According to r2SCAN+rVV10, monoclinic Cs1 Fe1 Sc1 Te3 in P21/m has a formation energy from the elements of -1.02 eV/atom. At the r2SCAN level, orthorhombic Cu3 Ga8 Y3 in Immm shows a formation energy from the elements of -0.53 eV/atom. According to r2SCAN+U, orthorhombic Co1 La3 O7 in Cmcm has a formation energy from the elements of -2.80 eV/atom. According to r2SCAN, Ba2Ag4InSn3 in P-4m2 has a formation energy from the elements of -0.41 eV/atom. According to r2SCAN, Li2YMnSe4 in P2/m has a formation energy from the elements of -1.44 eV/atom. According to r2SCAN+rVV10, tetragonal Cu2 Mo1 Te4 in I-42m has a formation energy from the elements of -0.12 eV/atom. At the r2SCAN level, tetragonal Co3 Pd5 in P4/mmm shows a formation energy from the elements of 0.00 eV/atom. According to r2SCAN, rhombohedral Au2 Sr1 Zn1 in R-3m has a formation energy from the elements of -0.61 eV/atom. According to r2SCAN, orthorhombic Ni4 Y11 Zn9 in Cmmm has a formation energy from the elements of -0.39 eV/atom. According to r2SCAN, tetragonal Al1 Rh2 Ta1 in P4/mmm has a formation energy from the elements of -0.86 eV/atom. At the r2SCAN+rVV10 level, hexagonal ordered Sr0.5Ca0.5As in P-62m shows a formation energy from the elements of -1.26 eV/atom. According to r2SCAN, trigonal As2 Gd1 Li3 in P-3m1 has a formation energy from the elements of -1.14 eV/atom.